Compound	Symmetry	System	Method	Result	observed
LaPdAl3	I4mm	-	r²SCAN	calculated E_gap 0.0 eV	-
CdHgSSe	P3m1	-3% biaxial strain in the (0001) plane, other dimensions held	B3LYP	calculated minimum direct band gap 1.102 eV	-
InBP2	P-4m2	-	GGA-PBEsol	volume per atom 18 Å3/atom	-
LiNO3	R-3c	+0.5% uniaxial strain along [11-20]	GGA-PBEsol	static k value 7	-
NdMo6Se8	R-3	-	GGA-PBEsol	largest atomic spin magnetic moment 3.113 μB	-
RuIr	P-6m2	-	GGA-PBE	mean Fermi velocity ⟨vF⟩ 5.109 10⁵ m/s	-
L12 Pt3Mn	Pm-3m	spins alternating (110) planes	GGA-PBEsol	net magnetization 0.0 μB/atom	Pt3Mn (Cu3Au type, Pm-3m): saturation moment per atom 1.03 μB (77 K)
SnSi2Ge3	P3m1	+2% uniaxial strain along [0001]	GGA-PBEsol	volume per atom 24 Å3/atom	-